{"formula": "Ni5Sr2O10Br2", "sg": "P-1", "xc": "r2SCAN+rVV10", "average volume per atom [Å3/atom]": 16.0}
{"formula": "Ruddlesden-Popper Al2La2SrO7", "xc": "PBE0", "net magnetic moment μ [μB/atom]": 0.00}
{"formula": "Pd2Rh2V", "sg": "Cmmm", "xc": "r2SCAN", "ρ [g/cm³]": 11.16, "decomposition energy (negative if stable) [meV/atom]": 36, "cohesive energy Ec [eV per atom]": 5.03, "DOS at EF [per eV per atom]": 0.96}
{"formula": "MgLiNaSi", "sg": "F-43m", "xc": "HSE06", "calculated smallest direct band-gap energy Eg,dir [eV]": 1.86}